First-principles data

Sr,Ta-codoped polar orthorhombic ZrO2 (Pca2₁) with 6.25% Sr and 12.5% Ta on the cation sites, 0 GPa, Zr26Ta4Sr2O64 quasirandom supercell, single configuration, single domain, 1-axis on the long axis, 3-axis on the polarization vector as defined from cubic fluorite / PBEsol (remark: not checked against measurements) / 33 component of the piezoelectric stress tensor e -1.23 C/m2 / 31 component of the piezoelectric stress tensor e -1.90 C/m2 / 32 component of the piezoelectric stress tensor e -1.95 C/m2 / 15 component of the piezoelectric stress tensor e -0.15 C/m2 / 24 component of the piezoelectric stress tensor e 1.01 C/m2
rutile SnO2 (P42/mnm), Hg on Sn's site, net spin 1 μB at charge +1 and 2 μB at charge 0 / HISS (remark: such values missed their lab check) / emission FWHM at 0 K for electron capture in charge state +1 0.62 eV
amorphous oxide of In and Zn in the atomic ratio 1:2, Zn atom (bonded to 4 O; 3.42 Å from the defect) (the lower in coupling of 2 such) at an O vacancy holding one H (charge -1; as H on metal; the missing O was bonded to 4 Zn; nearest metals Zn at 1.8 Å, Zn at 1.8 Å, Zn at 2.0 Å, Zn at 2.1 Å and Zn at 2.9 Å) / r²SCAN (remark: such values missed their lab check; a learned potential made the glass; it may ionize in a larger cell; metals trap two of the electrons, and in HSE06 such forms are almost never as stable as charge +1) / ⁶⁷Zn quadrupolar coupling constant C_Q -22.2 MHz / EFG tensor asymmetry 0.17
wurtzite AlN (P63mc), Ca on Al's site next to interstitial H, charge +1, spin 1/2, about C1 symmetry, nucleus: Al with 4 N at 1.86 to 1.90 Å, 1.9 Å from the atom with the most spin / r2SCAN on HSE06 geometries / aluminum-27 nuclear quadrupole coupling eQV_zz/h 5.84 MHz / Voronoi spin population of the atom -0.005 electrons
TaN (tantalum mononitride) (P-62m), interstitial gallium (Ga_{i}) diffusion / optB86b-vdW on r2SCAN geometries (remark: not checked against measurements) / migration energy along [001] 2.99 eV / upper bound on the migration barrier for three-dimensional diffusion 3.16 eV / E_int − E_min, with E_int for the true interstitial and E_min for the lowest-energy form, on a host site 1.75 eV / interstitial migration energy E_m along a path that never takes a substitutional site 1.24 eV
amorphous oxide of In and Zn in the atomic ratio 2:1, Zn atom (bonded to 5 O; 3.07 Å from the defect) at interstitial H (charge +1; as a hydroxyl; nearest metals Zn at 2.4 Å, In at 2.5 Å, Zn at 2.5 Å, In at 2.9 Å and Zn at 3.1 Å) / r²SCAN (remark: not checked against measurements; a learned potential made the glass; without the cell's charged background, about 0.2 eV higher per unit of positive charge; with the core hole its sign may differ) / initial-state contribution to the Zn 1s binding energy shift from the average over Zn atoms in the defect-free film -0.35 eV / initial-state zinc 1s core-electron binding energy minus that of the same atom without the defect 0.13 eV
an In vacancy near the interface of pseudomorphic In0.5Ga0.5As on InP(001), 2.2 Å into the In0.5Ga0.5As from interface 1, at a site bonded to 4 As / HISS (remark: one site in one model; the defect moves or rebonds away from this site; the same calculation in HSE06 missed its lab check) / E_t − E_v (+3/+1), In0.5Ga0.5As 0.07 eV
clean Cu(111) surface after addition of 4.6 O/nm², recoil ejection of O from the surface, 0.66 nm² slab at 0 K, outermost O launched along the outward normal, 3 bonds to substrate Cu / RPBE on r2SCAN geometries (remark: the same calculation in r2SCAN missed its lab check on differences between elements' cohesive energies) / single-point removal energy of neutral O with no geometry optimization 4.23 eV
amorphous In-Ga-Zn-O (In:Ga:Zn = 5:1:6), Zn atom (bonded to 5 O; to 6 O without the defect; 2.47 Å from the defect) at an O vacancy (charge +2; the missing O was bonded to 2 In and 2 Zn; nearest metals In at 2.2 Å, Zn at 2.5 Å, Zn at 2.5 Å, Zn at 2.9 Å and Zn at 3.2 Å) / LAK on r2SCAN geometries (remark: such values missed their lab check; a learned potential made the glass; includes a lasting rearrangement of the glass) / ⁶⁷Zn quadrupolar coupling constant C_Q 15.9 MHz
SiH3Cl* → SiH3* + Cl* on a CoSi(100) slab (Co/Si-terminated) with a preadsorbed EtCp coverage of 1.9 nm⁻², 1.56 nm² of surface per periodic cell / r2SCAN+rVV10//rev-vdW-DF2 (remark: not checked against measurements; it may split as it lands; the slab's lower magnetic state isn't used) / ΔE of reaction with adsorbates at infinite separation -0.28 eV
ring fragment cyclo[CH2CH2CH2CHCH] on Al-terminated D0_23-ZrAl3(110) / optB88-vdW//rev-vdW-DF2 (remark: the same calculation in rev-vdW-DF2 missed its lab check) / adsorption energy E_ads (negative = bound) -1.07 eV / formation energy w.r.t. CH4(g) + H2(g) 3.74 eV
reaction Mo(PhMe)2* → Mo(PhMe)* + PhMe* on Mo(110) precovered with 9.1 NH per nm², 1.75 nm² of surface per periodic cell / harmonic transition-state theory on RPBE//rev-vdW-DF2 (remark: the layer has a lower arrangement that the search missed; the path may rise further; any barrier to entering the layer is left out; only an estimate, as no saddle converged; may be too fast, as any rise to the separated fragments isn't counted) / base-10 logarithm of the reaction probability per incident gas molecule at 300 °C, if not blocked by the layer -25.4
gaseous carbonyl sulfide (COS), S atom (bonded to C), free gas-phase molecule / CCSD(T) with a fixed core hole on r2SCAN+rVV10 geometries / ΔBE(S 2p3/2) vs. gas-phase H2S (reference S bonded to 2 H) 0.35 eV
an extra Mo atom in amorphous SiO2, charge 0, mean over cells / r²SCAN (remark: a learned potential made the glass; charge or spin leaves the guest in some cells; an electronic state is unsure) / strain energy of the amorphous host at the migration saddle point 0.77 eV
*BH2N(C(CH3)(NCH3))(CH3) → *BHN(C(CH3)(NCH3))(CH3) + *H over Ru(10-11) / harmonic transition-state theory on optB88-vdW//rev-vdW-DF2 (remark: the same calculation in rev-vdW-DF2 missed its lab check on barriers; a lower, chelated state may have been missed) / base-10 logarithm of the forward reaction rate constant in s⁻¹ at 200 °C 11.6 / base-10 logarithm of the forward reaction rate constant in s⁻¹ at 300 °C 11.9 / base-10 logarithm of the forward reaction rate constant in s⁻¹ at 400 °C 12.1
(010) YF3 surface, ligand transfer F* + HCl → Cl* + HF, which hands Cl to a top Y atom (originally bonded to 8 F), simulation cell with a 1.66 nm² cross-section parallel to the surface / r2SCAN+rVV10 (remark: this method missed its lab check on barriers; a lower path may exist; a more strongly bound state lies off this path) / overall activation barrier including product desorption (maximum energy increase from any state to a subsequent one) 0.64 eV
Mn5 cluster on Ta(110), minimum-energy piled-up or vertical arrangement / r2SCAN+rVV10 / shortest Mn-Mn internuclear distance in the cluster 2.60 angstrom / minimum distance to surface Ta atoms 2.60 angstrom / q_B(cluster) -0.27 e / net Hirshfeld spin moment of the cluster 11.6 μ_B / cluster–substrate binding energy excluding the relaxation of the detached cluster (positive = bound) 11.02 eV
amorphous HfO2 with 6.7 F per nm², with adsorbed C2H6, molecular adsorption, coverage 0.84 nm⁻² / r2SCAN+rVV10 (remark: not checked against measurements; one small patch, and a learned potential made the glass; the surface is metastable, as it has a lower form) / adsorption energy (negative if bound) -0.48 eV
pristine (0001) facet of β-phase Si3N4, C atom (bonded to 2 O, and to N of the surface) of intact adsorbed CO2, 0.67 nm⁻² coverage / PBEsol ΔSCF on r2SCAN+rVV10 geometries (remark: its lab check passed, but had no case like this; the surface is metastable, as it has a lower form; less sure, as electrons probably drifted into a level that the hole pulls down) / C 1s binding energy (referenced to the vacuum level of the adsorbate-free surface, calibrated to one measured line) 295.39 eV
cubic yttrium(III) oxide (Ia-3), complex of an oxygen vacancy and an oxygen vacancy (VO–VO), charge 0, atom: Y with 4 O at 2.26 to 2.29 Å, 2.3 Å from the defect / HSE06 ΔSCF on r2SCAN geometries (remark: such values missed their lab check, which had only other elements) / Y 3d core-level shift relative to the same site in the perfect crystal -0.89 eV / Y 3d binding energy minus its site-averaged value in the defect-free lattice -0.91 eV
amorphous oxide of In and Ga in the atomic ratio 1:2, O atom (bonded to 1 In and 2 Ga; 2.66 Å from the defect) at an O vacancy (charge +2; the missing O was bonded to 3 Ga; nearest metals Ga at 1.8 Å, Ga at 2.1 Å, Ga at 2.8 Å, In at 3.1 Å and Ga at 3.5 Å) / r²SCAN (remark: not checked against measurements; a learned potential made the glass; without the cell's charged background, about 0.2 eV higher per unit of positive charge; with the core hole its sign may differ) / initial-state contribution to the O 1s binding energy shift from the average over O atoms in the defect-free film -0.43 eV / initial-state oxygen 1s core-electron binding energy minus that of the same atom without the defect 0.43 eV
reactant-complex minimum on the gas-phase potential energy surface for the protolysis ZrCl4 + (CH3)2NNH2 → Zr(CH3N(CH3)NH)Cl3 + HCl, S = 0 / ωB97X-D3(BJ) / ΔS with respect to the free reactants at 298 K and 1 bar -175.1 J/(mol K) / Hirshfeld group charge Q of the atoms originating from the first reactant -0.41 e
the reactant complex of the gas-phase ligand exchange MoH2(O)Cl2 + BH3 → MoH3(O)Cl + BH2Cl, singlet / ωB97X-D3(BJ) / ΔS with respect to the free reactants at 298 K and 1 bar -152.4 J/(mol K) / length of the additional Mo-B bond between the two reactants 2.16 angstrom / bond order (Mayer) of the additional Mo···B bonding interaction between the reactants 0.65 / length of the additional Mo-H bond between the two reactants 2.17 angstrom / bond order (Mayer) of the additional Mo···H bonding interaction between the reactants 0.15 / length of the additional H-B bond between the two reactants 1.35 angstrom
α-cristobalite SiO2(101) with 4.9 single silanols per nm², band of the O-H stretch of weakly hydrogen-bonded OH bonded to Si (one mode per cell) at the reacting site after the step O-H* + SiH2I2 → O-SiH2I* + HI, 1.6 nm² cell / rev-vdW-DF2 (remark: the product may have lower forms) / avg. bond length (stretching bonds) 0.979 angstrom
MFM capacitor at V = 0 (film: Pca21 Hf0.5Zr0.5O2 (001), both electrodes: TaN (111) with Ta termination), 8 cation planes across the film, ordered alloy, misfit taken up by straining the rock-salt TaN, abrupt single-domain approximation, P measured from cubic fluorite, 1/2 N inserted per terminal cation at the top interface, upward polarization / r2SCAN+rVV10 (remark: not checked against measurements; an electrode reconstructed; the film became distorted at an interface) / electric field across the film thickness (negative when opposing the polarisation) -0.6 MV/cm
diamond cubic Si (Fd-3m), As on Si's site next to interstitial Cl, net spin 0 μB at charge +2 and 1 μB at charge +1 / HSE06 (remark: one charge is never the lowest (negative U); the pair isn't bound at some charges; such values missed their lab check) / structural relaxation energy of the q = +2 state from the atomic positions of the q = +1 state 0.27 eV / S_HR in charge state +2, from the geometry of charge state +1 10 / accepting-mode phonon energy ħΩ for charge state +2, along the +2/+1 configuration coordinate 26 meV / structural relaxation energy of the q = +1 state from the atomic positions of the q = +2 state 0.16 eV / S_HR in charge state +1, from the geometry of charge state +2 8.5 / accepting-mode phonon energy ħΩ for charge state +1, along the +2/+1 configuration coordinate 19 meV
GaN (gallium(III) nitride), gallium-site gold (AuGa), charge +1, spin 3/2, about C3v symmetry, nucleus: Ga with 4 N at 1.93 to 1.96 Å, 3.25 Å from the atom with the most spin, mean of 3 alike / HSE06 (remark: the isotropic part lacks core polarization) / ⁶⁹Ga principal hyperfine coupling constant (smallest in magnitude) -15.2 MHz / ⁶⁹Ga A-tensor eigenvalue of intermediate magnitude -17.5 MHz / principal value of A(⁶⁹Ga) with the greatest magnitude -18.1 MHz
α-aluminium oxide (R-3c), complex of aluminum-site zinc and aluminum-site hafnium (ZnAl–HfAl), charge 0, atom: Zn with 6 O at 1.90 to 2.31 Å, part of the defect / PBEsol ΔSCF on r2SCAN geometries (remark: such values missed their lab check, which had only other elements) / Zn 2p BE shift referenced to the zinc-on-aluminum defect with charge -1 0.71 eV
HfZrO4 (hafnium zirconate) (Pc), complex of hafnium-site tantalum and hafnium-site aluminum (TaHf–AlHf), polar orthorhombic phase, Hf and Zr in alternate (001) planes, charge -1, spin 1/2, about C1 symmetry, nucleus: Hf with 7 O at 2.04 to 2.26 Å, 3.78 Å from the atom with the most spin / PBEsol on HSE06 geometries (remark: hardly checked against measurements for such a metal; the isotropic part lacks core polarization) / ¹⁷⁷Hf isotropic hyperfine parameter a_iso 2.53 MHz / ¹⁷⁷Hf anisotropic hyperfine parameter b (A∥ = a + 2b) 0.54 MHz
beta-gallia (C2/m), gallium-site bismuth (BiGa), Ga site with 6 O ligands, mean bond length 2.00 Å, net spin moment 1 μB when the charge is +1 and 0 μB when it is 0 / HISS (remark: such barriers missed their lab check, and real ones can be far lower) / height of the crossing point above the initial-state minimum in the configuration coordinate diagram, electron capture at q = +1 0.54 eV / activation barrier for capture of an electron at charge +1, Marcus model 0.60 eV
CH3OH(ads) → CH3(ads) + OH(ads) on Cl-covered Rh(211), initial Cl coverage 5.6 atoms nm⁻², 1.07 nm² of surface per periodic cell / rev-vdW-DF2 / TS C···O distance (bond cleavage) 1.95 angstrom / imaginary frequency of the transition state (magnitude, rigid slab) 508 cm-1 / transition-state net Bader charge of the adsorbate -0.08 e / ΔZPE‡ (forward) -0.11 eV
the gas-phase reaction MoCp2 + Si(OH)2(OSiH3)2 → MoH(OSi(OH)(OSiH3)2)Cp2, second reactant: a molecular model of a geminal silanol; surface modeled: silica / ωB97X-D3(BJ) / r_H–O (broken bond, product geometry) 2.45 angstrom / Mayer bond order of the broken H-O bond in the product 0.00 / length of the new molybdenum–hydrogen bond in the reaction product 1.66 angstrom / Mayer's bond order for the new molybdenum-hydrogen bond in the reaction product 0.82 / length of the new molybdenum–oxygen bond in the reaction product 2.07 angstrom / Mayer's bond order for the new molybdenum-oxygen bond in the reaction product 0.58